DFT results

DFT-PBEsol run on Mo4W3 (I4/mmm, no. 139) finished: incompressibility = 298 GPa